DFT results

| Formula | System | Functional | Remark | Result |
|---|---|---|---|---|
| layered hexagonal (held flat) Al0.75Sc0.25N with O on 6.25% of the anion sites and compensating vacancies on 2.08% of the cation sites | clamped to the wurtzite phase's (0001) plane at -2% biaxial strain, one quasi-random Al35Sc12N45O3 cell | r2SCAN+rVV10 | - | volume/cation 19.77 Å³; axial ratio c/a 1.451; mean biaxial stress (tension positive) -39.4 GPa |
| polar Pca2₁ phase of ZrO2 with 6.25 cat.% Y and Cl on 3.12% of anion sites | stress-free boundary conditions, one quasirandom Zr30Y2O62Cl2 simulation cell, whole-cell polarization switching that swaps polar and spacer layers | r2SCAN+rVV10 | the band's highest image may be no saddle; another path to the same state is lower | V/N_cation at the transition state 37.43 Å³; calculated bandgap (at the transition state) 4.71 eV |
| polar orthorhombic HfO2 (space group 29) with cation-site Mg at 3.12% and compensating O vacancies on 1.56% of the O sublattice | (001)-oriented film at +2% biaxial strain, single Hf31MgO63 special quasirandom structure, lowest unconstrained polarization-switching path found for 32 formula units | r2SCAN+rVV10 | - | V/N_cation at the transition state 34.17 Å³; calculated bandgap (at the transition state) 4.33 eV |
| wurtzite AlN with 8.33% Ga and 8.33% Lu on the cation sublattice | fully relaxed, one Al40Ga4Lu4N48 SQS, uniform switching through the layered hexagonal (P6_3/mmc) structure | r2SCAN+rVV10 | - | V/N_cation at the transition state 20.63 Å³; c/a ratio at the transition state 1.284; calculated bandgap (at the transition state) 3.26 eV |
| cadmium-doped zinc blende ZnS, 25 at.% on the cation sublattice | 0 GPa, Zn36Cd12S48 quasirandom supercell, single configuration | r2SCAN+rVV10 | - | volume/cation 41.27 Å³ |
| cation-deficient wurtzite Zn0.67Mg0.33O with 2.08% of cation sites vacant to compensate Ce on 2.08% of cation sites | fully relaxed, one Zn30Mg16CeO48 SQS, uniform switching through the layered hexagonal (P6_3/mmc) structure | r2SCAN+rVV10 | - | V/N_cation at the transition state 22.58 Å³; c/a ratio at the transition state 1.331; calculated bandgap (at the transition state) 1.59 eV |
| wurtzite GaN with 25% Mg and 8.33% Mo on the cation sublattice | fully relaxed, one Ga32Mg12Mo4N48 SQS, uniform switching through the layered hexagonal (P6_3/mmc) structure | r2SCAN+rVV10 | an electronic state is unsure | V/N_cation at the transition state 22.80 Å³; c/a ratio at the transition state 1.343 |
| polar orthorhombic (Pca21) HfO2 with Al on 12.5% of the cation sites and compensating vacancies on 3.12% of the O sites | (111) film at 0% biaxial strain, one quasi-random Hf28Al4O62 cell, uniform polarization reversal with the polar and spacer layers swapping roles | r2SCAN+rVV10 | a more distorted form of the stress-free polar phase is lower; another path to the same state is lower | V/N_cation at the transition state 33.47 Å³; calculated bandgap (at the transition state) 4.39 eV |
| polar orthorhombic HfO2 (space group 29) with cation-site Y at 6.25% and compensating O vacancies on 1.56% of the O sublattice | (001) film with ε_xx = ε_yy = -3% in the film plane, one Hf30Y2O63 SQS supercell, homogeneous reversal, former spacer layers carrying the polarization afterwards and former polar layers acting as spacers | r2SCAN+rVV10 | - | V/N_cation at the transition state 32.07 Å³; calculated bandgap (at the transition state) 4.18 eV |
| Pca2₁ HfO2:C (1.56% anion-site substitution, 1.56% of O sites vacant for charge compensation) | stress-free conditions, Hf32CO62 computational cell, concerted polarization reversal of the whole cell via the tetragonal state | r2SCAN+rVV10 | - | V/N_cation at the transition state 33.18 Å³; calculated bandgap (at the transition state) 3.45 eV |
| polar Pca2₁ phase of ZrO2 with 3.12 cat.% Al and Cl on 1.56% of anion sites | stress-free boundary conditions, one quasirandom Zr31AlO63Cl simulation cell, whole-cell polarization switching that swaps polar and spacer layers | r2SCAN+rVV10 | - | V/N_cation at the transition state 34.28 Å³; calculated bandgap (at the transition state) 4.58 eV |
| Li/Zr co-doped rocksalt GaN with 8.33% Li and 16.7% Zr on the cation sites | 0 GPa, Ga36Zr8Li4N48 quasirandom supercell, single configuration | r2SCAN+rVV10 | - | volume/cation 19.98 Å³ |
| P42/nmc-phase HfO2 whose cation sites are 3.12% Be and whose O sites are 1.56% vacant, the vacancies compensating the dopant | lattice-matched to the polar phase's (111) plane under -2% biaxial strain, own minimum-energy orientation, cation disorder from a single Hf31BeO63 SQS | r2SCAN+rVV10 | the tetragonal cell is distorted, and is tetragonal only on average | volume/cation 32.73 Å³; mean biaxial stress (tension positive) -2.5 GPa |
| Ca/Ti co-doped rocksalt Al0.75Sc0.25N with 8.33% Ca and 8.33% Ti on the cation sites | 0 GPa, Al28Sc12Ti4Ca4N48 quasirandom supercell, single configuration | r2SCAN+rVV10 | - | volume/cation 19.45 Å³ |
| ZB AlN containing 16.7% strontium and 16.7% silicon (cation basis) | 0 GPa, Al32Sr8Si8N48 quasirandom supercell, single configuration | r2SCAN+rVV10 | - | volume/cation 23.03 Å³ |
| Li/Si co-doped rocksalt GaN with 4.17% Li and 8.33% Si on the cation sites | 0 GPa, Ga42Si4Li2N48 quasirandom supercell, single configuration | r2SCAN+rVV10 | - | volume/cation 18.40 Å³ |
| Zr-doped layered hexagonal AlN with charge-compensating cation vacancies (Zr on 6.25%, vacancies on 2.08% of cation sites), layers held flat | +1% biaxial strain relative to the wurtzite phase's (0001) plane, one Al44Zr3N48 SQS cell | r2SCAN+rVV10 | - | volume/cation 19.21 Å³; axial ratio c/a 1.379; mean biaxial stress (tension positive) -22.2 GPa |
| antipolar orthorhombic (Pbca) ZrO2 with N on 3.12% of the anion sites and Cl on 3.12% of the anion sites | supercell of Zr32O60N2Cl2, σ_ij = 0 for all components | r2SCAN+rVV10 | - | volume/cation 34.33 Å³ |
| polar orthorhombic (Pca21) ZrO2 with Y on 6.25% of the cation sites and Nb on 6.25% of the cation sites | (001) film with ε_xx = ε_yy = +2% in the film plane, one Zr28Y2Nb2O64 SQS supercell, homogeneous reversal, former spacer layers carrying the polarization afterwards and former polar layers acting as spacers | r2SCAN+rVV10 | - | V/N_cation at the transition state 35.29 Å³; calculated bandgap (at the transition state) 3.69 eV |
| polar orthorhombic Hf0.5Zr0.5O2 (space group 29) with cation-site Sr at 3.12% and compensating O vacancies on 1.56% of the O sublattice | (001) film with ε_xx = ε_yy = +1% in the film plane, one Zr16Hf15SrO63 SQS supercell, homogeneous reversal, former spacer layers carrying the polarization afterwards and former polar layers acting as spacers | r2SCAN+rVV10 | - | V/N_cation at the transition state 34.62 Å³; calculated bandgap (at the transition state) 3.95 eV |
| antipolar orthorhombic (Pbca) ZrO2 with Se on 1.56% of the anion sites | supercell of Zr32O63Se, σ_ij = 0 for all components | r2SCAN+rVV10 | - | volume/cation 34.06 Å³ |
| wurtzite ZnO with Na on 8.33% of the cation sites and Al on 8.33% of the cation sites | stress-free, one quasi-random Zn40Na4Al4O48 cell, lowest unconstrained path found for polarization reversal in 48 formula units | r2SCAN+rVV10 | - | V/N_cation at the transition state 24.01 Å³; c/a ratio at the transition state 1.601; calculated bandgap (at the transition state) 1.26 eV |
| polar orthorhombic (Pca21) Hf0.5Zr0.5O2 with Ca on 3.12% of the cation sites and Ta on 6.25% of the cation sites | stress-free, one quasi-random Zr15Hf14Ta2CaO64 cell, uniform polarization reversal with the polar and spacer layers swapping roles | r2SCAN+rVV10 | another path to the same state is lower | V/N_cation at the transition state 35.74 Å³; calculated bandgap (at the transition state) 4.66 eV |
| Ti:Hf0.5Zr0.5O2 in the antipolar Pbca phase, 12.5 cation% Ti | lattice-matched to the polar phase's (001) plane under +2% biaxial strain, own minimum-energy orientation, cation disorder from a single Hf14Zr14Ti4O64 SQS | r2SCAN+rVV10 | - | volume/cation 33.28 Å³; mean biaxial stress (tension positive) 7.9 GPa |